| compound | symmetry | method | ΔH_mix relative to CuInS2 (P-4m2) and CuInSe2 (P-4m2) [meV atom⁻¹] |
|---|---|---|---|
| ordered CuInSe1.25S0.75 | Imm2, No. 44 | optPBE-vdW | 5.806 |